## SiF2CH3* → CH3* + SiF2* on the Si-terminated HfSi(210) surface (b < c < a)
rev-vdW-DF2 results
remark: this method missed its lab check
activation barrier from the adsorbed reactant: 0.99 eV

## Mo(C6H6)2* → Mo(C6H6)* + C6H6* step on Si-terminated tetragonal-phase MoSi2(112) at a pre-coverage of 15.7 Si nm⁻², 1.65 nm² cell
optB88-vdW//rev-vdW-DF2 results
remark: the same calculation in rev-vdW-DF2 missed its lab check on clean surfaces' barriers; the search may have missed a lower arrangement of the layer; the layer is metastable; the path may rise further; only an estimate, as no saddle converged
activation barrier from the adsorbed reactant: 0.33 eV
energy of the transition state relative to the gas-phase reactant: -0.93 eV

## dissociation of adsorbed Al(iPr-amd)(C2H5)2 into adsorbed Al(C2H5)2 and adsorbed iPr-amd on Al-terminated NiAl(100), iPr-amd: N,N'-diisopropylacetamidinate
optB88-vdW//rev-vdW-DF2 results
remark: the same calculation in rev-vdW-DF2 missed its lab check; a bond is so stretched that an adsorbate may be little more than its pieces
activation barrier from the adsorbed reactant: 0.47 eV

## CF4* dissociation to CF3* + F* at the (0001) surface of cobalt
RPBE//rev-vdW-DF2 results
activation barrier from the adsorbed reactant: 1.71 eV
energy of the transition state relative to the gas-phase reactant: 1.76 eV

## reaction Ni(Me-amd)2* → Ni(CH3NC(CH3)NCH2)(Me-amd)* + H* on Ni/Si-terminated NiSi(111) precovered with 3.9 CH3 per nm², 1.54 nm² cell, Me-amd: N,N'-dimethylacetamidinate
RPBE//rev-vdW-DF2 results
remark: the layer rearranges into a higher form than its reference, and a lower one may exist
activation barrier from the adsorbed reactant: 1.12 eV
energy of the transition state relative to the gas-phase reactant: 1.04 eV
energy of the transition state less that on the clean surface, both relative to the gas: 2.00 eV

## the reaction CH3CH(CH3)OH* → CH3C(CH3)OH* + H* on Mo(110) precovered with 5.3 Br per nm², 1.12 nm² cell
optB88-vdW//rev-vdW-DF2 results
remark: the same calculation in rev-vdW-DF2 missed its lab check on clean surfaces' barriers; the layer rearranges into a higher form than its reference, and a lower one may exist
activation barrier from the adsorbed reactant: 1.45 eV
energy of the transition state relative to the gas-phase reactant: 0.56 eV
energy of the transition state less that on the clean surface, both relative to the gas: 0.68 eV

## the reaction Ni(CH2CHCH2)2* → Ni(CH2CHCH2)* + CH2CHCH2* on Si-terminated NiSi2(111) precovered with 15.6 Si per nm², 1.15 nm² cell
optB88-vdW//rev-vdW-DF2 results
remark: the same calculation in rev-vdW-DF2 missed its lab check on clean surfaces' barriers
activation barrier from the adsorbed reactant: 0.14 eV
energy of the transition state relative to the gas-phase reactant: -1.95 eV
energy of the transition state less that on the clean surface, both relative to the gas: 0.88 eV

## the reaction SiH2Cl2* → SiHCl2* + H* on Ni-terminated δ-Ni2Si(100) (axes b < a < c) precovered with 2.9 CH2CHCH2 per nm², 1.05 nm² cell
RPBE//rev-vdW-DF2 results
remark: the layer rearranges into a higher form than its reference, and a lower one may exist; the top lies below the separated reactants or products
activation barrier from the adsorbed reactant: 0.05 eV
reverse activation barrier from the separately adsorbed products: -0.05 eV
energy of the transition state relative to the gas-phase reactant: 0.01 eV
energy of the transition state less that on the clean surface, both relative to the gas: 0.94 eV

## elementary step Ti(CH2)(CH3)* → Ti(CH3)* + CH2* over Si/Ti-terminated C54-TiSi2(131) with lattice axes ordered a < b < c
optB88-vdW//rev-vdW-DF2 results
remark: the same calculation in rev-vdW-DF2 missed its lab check; the saddle has no imaginary mode on a rigid slab
activation barrier from the adsorbed reactant: 0.61 eV

## the reaction HfCpNCl* → HfCpN* + Cl* on Hf/N-terminated HfN(100)
rev-vdW-DF2 results
remark: this method missed its lab check
activation barrier from the adsorbed reactant: 0.83 eV

## splitting of surface-bound NH into adsorbed hydrogen and nitrogen atoms on Rh(100)
RPBE//rev-vdW-DF2 results
activation barrier from the adsorbed reactant: 1.39 eV

## the reaction TaI5* → TaI4* + I* on Al-terminated Al3Ta(110) precovered with 17.2 H per nm², 1.4 nm² cell
rev-vdW-DF2 results
remark: this method missed its lab check on clean surfaces' barriers; the surface itself rearranges; it may split as it lands; the search may have missed a lower arrangement of the layer; may include a further rebuilding of the surface
activation barrier from the adsorbed reactant: 0.04 eV

## IrF6* → IrF5* + F* on Ir(111) precovered with 7.8 O/nm², 1.03 nm² cell
optB88-vdW//rev-vdW-DF2 results
remark: the same calculation in rev-vdW-DF2 missed its lab check on clean surfaces' barriers
activation barrier from the adsorbed reactant: 1.13 eV
energy of the transition state relative to the gas-phase reactant: -0.58 eV
energy of the transition state less that on the clean surface, both relative to the gas: 1.76 eV

## reaction Ru(hfac)2(CO)2* → Ru(hfac)2(CO)* + CO* on Ru(0001) precovered with 3.8 NH per nm², 1.59 nm² cell, hfac: hexafluoroacetylacetonate
r2SCAN+rVV10//rev-vdW-DF2 results
remark: the same calculation in rev-vdW-DF2 missed its lab check on clean surfaces' barriers; the top lies below the separated reactants or products
activation barrier from the adsorbed reactant: -0.01 eV
energy of the transition state less that on the clean surface, both relative to the gas: 0.30 eV

## reaction Si2H6* → 2 SiH3* on Si-terminated PtSi(011) (axes b < a < c) precovered with 3.8 CH2CHCH2 per nm², 1.58 nm² cell
optB88-vdW//rev-vdW-DF2 results
remark: the same calculation in rev-vdW-DF2 missed its lab check on clean surfaces' barriers; the barrier may be too high, as the path starts above the reactants' lowest state
activation barrier from the adsorbed reactant: 1.21 eV
reverse activation barrier from the separately adsorbed products: 2.19 eV
energy of the transition state relative to the gas-phase reactant: 0.68 eV
energy of the transition state less that on the clean surface, both relative to the gas: 0.48 eV

## the reaction C2H4* → 2 CH2* on Al/Ru-terminated RuAl(110)
r2SCAN+rVV10//rev-vdW-DF2 results
remark: the same calculation in rev-vdW-DF2 missed its lab check; the slab's lower magnetic state isn't used
activation barrier from the adsorbed reactant: 1.14 eV
energy of the transition state relative to the gas-phase reactant: -0.42 eV

## SiH3Cl(ads) → SiH3(ads) + Cl(ads) on Si-terminated Mo3Si(110), CO-precovered at 3.0 nm⁻², 1.35 nm² cell
RPBE//rev-vdW-DF2 results
activation barrier from the adsorbed reactant: 0.32 eV
reverse activation barrier from the separately adsorbed products: 0.21 eV
energy of the transition state relative to the gas-phase reactant: -0.46 eV
energy of the transition state less that on the clean surface, both relative to the gas: 0.15 eV

## reaction Sc(N(CH3)2)3* → Sc(N(CH3)2)2* + N(CH3)2* on Al/Sc-terminated Al3Sc(111) precovered with 10.3 H per nm², 2.03 nm² cell
rev-vdW-DF2 results
remark: this method missed its lab check on clean surfaces' barriers; the surface itself rearranges
activation barrier from the adsorbed reactant: 0.96 eV

## elementary step *PF → *F + *P on the Si-terminated (110) surface of Mo5Si3
optB88-vdW//rev-vdW-DF2 results
remark: the same calculation in rev-vdW-DF2 missed its lab check
activation barrier from the adsorbed reactant: 0.18 eV

## the reaction Ta((CH3)3CN)(HN(CH3)2)(N(CH3)2)2N* → Ta((CH3)3CN)(N(CH3)2)2N* + HN(CH3)2* on N-terminated ε-TaN(10-11)
RPBE//rev-vdW-DF2 results
activation barrier from the adsorbed reactant: 0.29 eV

## the reaction Ti(CH3)Cl* → Ti(CH3)* + Cl* on Al-terminated Al3Ti(110) precovered with 5.7 Al(CH3) per nm², 1.4 nm² cell
r2SCAN+rVV10//rev-vdW-DF2 results
remark: the same calculation in rev-vdW-DF2 missed its lab check on clean surfaces' barriers; the layer has a lower arrangement that the search missed; the barrier may be too high, as the path starts above the reactants' lowest state; the layer rearranges into a higher form than its reference, and a lower one may exist; the search may have missed a lower arrangement of the layer
activation barrier from the adsorbed reactant: 1.03 eV
energy of the transition state less that on the clean surface, both relative to the gas: 0.07 eV

## SiH3CH3* → CH3* + SiH3* on Br-precovered, Si-terminated TaSi2(10-12) (7.9 Br/nm²), 1.53 nm² cell
rev-vdW-DF2 results
remark: this method missed its lab check on clean surfaces' barriers; the surface itself rearranges; an adsorbed state may be short-lived; the layer has a lower arrangement that the search missed; the layer rearranges into a higher form than its reference, and a lower one may exist; may include a further rebuilding of the surface
activation barrier from the adsorbed reactant: 3.90 eV
reverse activation barrier from the separately adsorbed products: 2.22 eV

## reaction Al(CH3)2ClI* → Al(CH3)ClI* + CH3* on Al/Cu-terminated η2-CuAl(001) (axes b < c < a)
RPBE//rev-vdW-DF2 results
activation barrier from the adsorbed reactant: 1.00 eV

## the reaction Al(N(CH3)2)(dmap)* → Al(N(CH3)2)* + dmap* on Al-terminated Ni2Al3(10-11), dmap: 1-dimethylamino-2-propoxide
rev-vdW-DF2 results
remark: this method missed its lab check
activation barrier from the adsorbed reactant: 1.79 eV